{"formula": "the reaction Rh(chd)* → Rh(cyclo[CH2CHCHCHCHCH])* + H* on Rh(211)", "case": "chd: 1,3-cyclohexadiene", "xc": "harmonic transition-state theory on optB88-vdW//rev-vdW-DF2", "remark": "the same calculation in rev-vdW-DF2 missed its lab check on barriers; an adsorbate's ring lies on the surface, and has nearly left its metal", "log10 kb (s⁻¹ per site, unit coverages) at 300 °C": 6.5}
{"formula": "decomposition of *HCOOH to *HCO and *OH on CO-modified Ru(0001) (CO coverage 5.9 nm⁻²)", "case": "slab area 1.02 × 10⁻¹⁴ cm² per cell", "xc": "harmonic transition-state theory on rev-vdW-DF2", "remark": "this method missed its lab check on clean surfaces' barriers; an adsorbed state may be short-lived", "log10 kb (s⁻¹ per site, unit coverages) at 300 °C": 4.2}
{"formula": "reaction SiCl* → Cl* + Si* on Ni-terminated δ-Ni2Si(100) (axes b < a < c) precovered with 15.3 Si per nm²", "case": "slab area 1.05 × 10⁻¹⁴ cm² per cell", "xc": "harmonic transition-state theory on optB88-vdW//rev-vdW-DF2", "remark": "the same calculation in rev-vdW-DF2 missed its lab check on clean surfaces' barriers; the barrier may be too high, as the path starts above the reactants' lowest state", "log10 kb (s⁻¹ per site, unit coverages) at 300 °C": 5.0}
{"formula": "cleavage of adsorbed RhCl(CO) to adsorbed RhCl plus adsorbed CO on Si-terminated MnP-type RhSi(011) (b < a < c) precovered to 15.2 Si per nm²", "case": "slab area 1.58 × 10⁻¹⁴ cm² per cell", "xc": "harmonic transition-state theory on optB88-vdW//rev-vdW-DF2", "remark": "the same calculation in rev-vdW-DF2 missed its lab check on clean surfaces' barriers; the surface itself rearranges; the barrier may be too high, as the path starts above the reactants' lowest state", "log10 kb (s⁻¹ per site, unit coverages) at 300 °C": 7.0}
{"formula": "bond cleavage in adsorbed SiCl₂I yielding SiCl₂* + I* on the Mo/Si termination of tetragonal MoSi₂(110)", "xc": "harmonic transition-state theory on rev-vdW-DF2", "remark": "this method missed its lab check on barriers", "log10 kb (s⁻¹ per site, unit coverages) at 300 °C": 11.8}
{"formula": "the reaction WO(C6H6)* → WO* + C6H6* on W(110)", "xc": "harmonic transition-state theory on r2SCAN+rVV10//rev-vdW-DF2", "remark": "the same calculation in rev-vdW-DF2 missed its lab check on barriers", "log10 kb (s⁻¹ per site, unit coverages) at 300 °C": 8.8}
{"formula": "reaction W(CH3)* → W* + CH3* on Si-terminated tetragonal WSi2(112) precovered with 14.5 Si per nm²", "case": "slab area 1.24 × 10⁻¹⁴ cm² per cell", "xc": "harmonic transition-state theory on optB88-vdW//rev-vdW-DF2", "remark": "the same calculation in rev-vdW-DF2 missed its lab check on clean surfaces' barriers; an adsorbed state may be short-lived; the surface itself rearranges; the search may have missed a lower arrangement of the layer", "log10 kb (s⁻¹ per site, unit coverages) at 300 °C": -3.8}
{"formula": "the reaction Ni(C2H4)Cl* → NiCl* + C2H4* on Al-terminated Ni2Al3(10-11)", "xc": "harmonic transition-state theory on optB88-vdW//rev-vdW-DF2", "remark": "the same calculation in rev-vdW-DF2 missed its lab check on barriers; the barrier may be too low, as DFT didn't follow the whole path", "log10 kb (s⁻¹ per site, unit coverages) at 300 °C": 2.9}
{"formula": "the reaction Al(C2H5)3Cl* + ZrCpCl2* → Zr(C2H5)CpCl2* + Al(C2H5)2Cl* on Al-terminated D023-ZrAl3(110)", "xc": "harmonic transition-state theory on rev-vdW-DF2", "remark": "this method missed its lab check on barriers; a bond is so stretched that an adsorbate may be little more than its pieces; further bonds break past the saddle", "log10 kb (s⁻¹ per site, unit coverages) at 300 °C": -0.5}
{"formula": "SiH₃CH₃(ads) → SiH₂CH₃(ads) + H(ads) on TiSi₂(111) (C54 phase, Si termination, Ti precoverage 17.6 nm⁻²)", "case": "slab area 1.36 × 10⁻¹⁴ cm² per cell", "xc": "harmonic transition-state theory on optB88-vdW//rev-vdW-DF2", "remark": "the same calculation in rev-vdW-DF2 missed its lab check on clean surfaces' barriers; the program warned about an electronic state; an adsorbed state may be short-lived", "log10 kb (s⁻¹ per site, unit coverages) at 300 °C": 6.1}
{"formula": "adsorbed SiH₂Cl₂ → adsorbed SiHCl₂ + adsorbed H on Co/Si-terminated CoSi(100) bearing 0.6 iPr-dad ligands per nm²", "case": "1.56 nm² cell, iPr-dad: 1,4-diisopropyl-1,4-diazabutadiene", "xc": "harmonic transition-state theory on r2SCAN+rVV10//rev-vdW-DF2", "remark": "the same calculation in rev-vdW-DF2 missed its lab check on clean surfaces' barriers; the slab's lower magnetic state isn't used", "log10 kb (s⁻¹ per site, unit coverages) at 300 °C": 7.8, "log10 of the reactive sticking probability at 300 °C, assuming no blocking by the layer": 0.0}
{"formula": "elementary step CH₃CHCH₂* → CH₂CHCH₂* + H* on CO-covered Ir(211) with 7.3 preadsorbed CO per nm²", "case": "slab area 1.09 × 10⁻¹⁴ cm² per cell", "xc": "harmonic transition-state theory on optB88-vdW//rev-vdW-DF2", "remark": "the same calculation in rev-vdW-DF2 missed its lab check on clean surfaces' barriers; the layer rearranges into a higher form than its reference, and a lower one may exist; the layer rearranges into a lower form than its reference; the layer has a lower arrangement that the search missed; the barrier may be too high, as the path starts above the reactants' lowest state", "log10 kb (s⁻¹ per site, unit coverages) at 300 °C": 7.0}
{"formula": "reaction Mo((CH3)3CN)2(N(CH3)2)2* → Mo((CH3)3CN)2(N(CH3)2)* + N(CH3)2* on Si-terminated Mo5Si3(110)", "xc": "harmonic transition-state theory on RPBE//rev-vdW-DF2", "remark": "the barrier may be far too high, as the top wasn't joined to the reactant; no saddle, as the path falls straight to the products", "log10 kb (s⁻¹ per site, unit coverages) at 300 °C": 2.3, "log10 of the reaction probability per gas-surface collision at 300 °C": -20.4}
{"formula": "the reaction HI* → H* + I* on Al/Ni-terminated NiAl(110) precovered with 7.5 I per nm²", "case": "0.94 nm² cell", "xc": "harmonic transition-state theory on rev-vdW-DF2", "remark": "this method missed its lab check on clean surfaces' barriers; the layer rearranges into a higher form than its reference, and a lower one may exist; the barrier may be too high, as the path starts above the reactants' lowest state", "log10 kb (s⁻¹ per site, unit coverages) at 300 °C": 7.6}
{"formula": "the reaction Ti(CH3)Cl3* + SiH3* → Ti(CH3)Cl2* + SiH3Cl* on Si/Ti-terminated Ti5Si3(0001)", "xc": "harmonic transition-state theory on RPBE//rev-vdW-DF2", "remark": "the program warned about an electronic state; no saddle was found on the path", "log10 kb (s⁻¹ per site, unit coverages) at 300 °C": 0.4}
{"formula": "carbon-depositing step CCN* → CN* + C* on mixed nickel/silicon-terminated NiSi(111)", "xc": "harmonic transition-state theory on RPBE//rev-vdW-DF2", "remark": "the surface itself rearranges", "log10 kb (s⁻¹ per site, unit coverages) at 300 °C": 2.4}